First-principles data

Task: estimate the HISS result for V_O near the Si4O5N2/Si(001) interface (0.6 Å from interface 2 into the Si, bonded to 2 Si atoms) (remark: one site in one model; shallow levels aren't counted; a nearby site is lower; a lower state of another sort isn't counted).
Answer: equilibrium charge state for any Fermi level position in the Si gap 0.00 e

Task: estimate the hybrid DFT (HSE06) result for a Si dangling bond (backed by two Si and one O) with added H near the interface of La-doped HfO2/SiO2 on Si(001) (at a depth of 0.5 Å in Si, measured from interface 1 between its upper (001) face and SiO2) (remark: one site in one model; shallow levels aren't counted; a lower structure may be missing).
Answer: equilibrium charge state for any Fermi level position in the Si gap 0.00 e

Task: estimate the DFT (r2SCAN) result for an O vacancy near the interface of Si2N2O on Si(001) (0.5 Å into the amorphous Si2N2O from interface 2, at a site bonded to 2 Si) (remark: one site in one model; shallow levels aren't counted).
Answer: equilibrium charge state for any Fermi level position in the Si gap 0.00 e

Q: What does hybrid DFT (HSE06) give for a Si dangling bond (backed by three O) with added F near the interface of SiO2 on Si(001) (model 4) (3.8 Å into the amorphous SiO2 from interface 1) (remark: one site in one model; shallow levels aren't counted; a lower structure may be missing)?
A: The equilibrium charge state for any Fermi level position in the Si gap is 0.00 e.

Task: estimate the hybrid DFT (HSE06) result for an N dangling bond (backed by two Si) with added H near the interface of Si3N4 on Si(001) (3.1 Å into the amorphous Si3N4 from interface 1) (remark: one site in one model; shallow levels aren't counted; a lower structure may be missing).
Answer: equilibrium charge state for any Fermi level position in the Si gap 0.00 e

Task: estimate the HISS result for a Si dangling bond (backed by two Si and one O) with B in place of the Si near the interface of HfO2 on Si(001) (interface 2 (lower Si(001) face in contact with HfO2), 0.6 Å into the Si) (remark: one site in one model; shallow levels aren't counted).
Answer: equilibrium charge state for any Fermi level position in the Si gap 0.00 e